According to scalar-relativistic r²SCAN, the Ru + Hg system (two neutral atoms in free space) (lowest electronic state found) has a HOMO energy at 2.6 Å of -4.49 eV.
At the scalar-relativistic r²SCAN level, an isolated pair of neutral Sc and Ni atoms (lowest electronic state found) shows a HOMO energy at 1.8 Å of -3.47 eV.
According to scalar-relativistic r²SCAN, the Ru + Tl system (two neutral atoms in free space) (lowest electronic state found) has a HOMO energy at 1.5 Å of -4.25 eV, a HOMO energy at 1.6 Å of -3.76 eV, a HOMO energy at 1.8 Å of -4.07 eV, a HOMO energy at 2 Å of -4.19 eV, a HOMO energy at 2.2 Å of -3.82 eV and a HOMO energy at 2.4 Å of -3.57 eV.
According to scalar-relativistic r²SCAN, the Sr + Cs system (two neutral atoms in free space) (lowest electronic state found) has a HOMO energy at 3.75 Å of -1.83 eV, a HOMO energy at 4 Å of -2.28 eV and a HOMO energy at 4.4 Å of -2.31 eV.